First-principles data

formula & system & theory & remark & result \\
\hline
amorphous indium-zinc oxide (1:5 In:Zn) & Zn atom (bonded to 4 O; 2.85 Å from the defect) at interstitial H (charge -1; as H on metal; nearest metals Zn at 1.6 Å, Zn at 1.7 Å, Zn at 2.7 Å, Zn at 2.7 Å and Zn at 2.8 Å) & LAK on r2SCAN geometries & such values missed their lab check; a learned potential made the glass; usually not the lowest form at this charge & quadrupole coupling C_Q of ⁶⁷Zn 16.2 MHz \\
amorphous In-Ga-Zn oxide (In:Ga:Zn = 1:1:2) & Zn atom (bonded to 4 O; to 5 O without the defect; 2.41 Å from the defect) at an O vacancy holding one H (charge +1; as H on metal; the missing O was bonded to 1 In, 1 Ga and 2 Zn; nearest metals Zn at 1.9 Å, Ga at 1.9 Å, In at 2.2 Å, Zn at 2.4 Å and In at 3.4 Å) & DFT (r2SCAN) & such values missed their lab check; a learned potential made the glass & quadrupole coupling C_Q of ⁶⁷Zn 30.9 MHz; field-gradient asymmetry η 0.17 \\